DFT results

At the r²SCAN level, Sn2Si3Ge5 (Imm2) shows a formation energy from the elements of 0.06 eV atom⁻¹.